Simulation summary

* Br8MgNa3Rb3 (R-3m, No. 166): r2SCAN+rVV10 main component Vzz of the EFG tensor at Rb -5.04 ×10²¹ V/m², asymmetry parameter η of the Rb EFG tensor 0.01, magnitude of CQ(Rb) 16.3 MHz, maximum rubidium nuclear quadrupole resonance (NQR) frequency 8.14 MHz, main component Vzz of the EFG tensor at Na 0.32 ×10²¹ V/m², asymmetry parameter η of the Na EFG tensor 0.16